Simulation summary

transition-state theory on r2SCAN+rVV10 predicts that (cyclopentadienyl)tris(dimethylamido)hafnium adsorbed on a full inhibitor layer of 3-hexyne (bound by hexyne → C6H9* + ½ H2; 2.7 per nm²) on bare Cu(111) (1.48 nm² cell) (remark: not checked against measurements; the inhibitors move aside, over an unknown barrier; with estimated vibrations) has an Arrhenius activation energy Ea,des for desorption of the intact molecule, T = 250 °C of 0.74 eV, a log10 of the pre-exponential factor for molecular desorption in s⁻¹ at 250 °C of 19.1, a decadic logarithm of the molecular desorption rate constant in s⁻¹ at 150 °C of 10.3 and a decadic logarithm of the molecular desorption rate constant in s⁻¹ at 250 °C of 12.0.
optB88-vdW//rev-vdW-DF2 gives CH2C(O)CCO* dissociation to CHC(O)CCO* + H* at the (211) surface of iridium (remark: not checked against measurements) a reaction energy relative to isolated adsorbed species, without coadsorbate interactions of -0.02 eV.
B3LYP-D4/C-PCM predicts that the intermediate in the aqueous cleavage of the Si-F bond of Si(SiH3)3-F (a cluster model of silicon after a halogen's etch) by OH⁻ (2 further explicit waters, etchant at 1 mol/L, associative path; at this point: adduct) has a Si–F_LG distance (LG: leaving group) of 2.100 angstrom, a new Si–O bond length of 1.770 angstrom and an angle θ between the newly formed bond and the bond to the leaving group (LG) of 177 deg.
HSE06 on r2SCAN geometries predicts that an O atom (bonded to 1 In, 1 Ga and 2 Zn; 3.83 Å from the defect) at interstitial H (charge -1; as a hydroxyl; nearest metals Zn at 2.3 Å, Zn at 2.4 Å, Ga at 2.5 Å, In at 2.7 Å and In at 3.0 Å) in amorphous In-Ga-Zn-O (In:Ga:Zn = 1:2:1) (remark: such values missed their lab check; a learned potential made the glass; metals trap two of the electrons, and in HSE06 such forms are almost never as stable as charge +1) has a ¹⁷O quadrupole coupling constant (C_Q) of 3.76 MHz.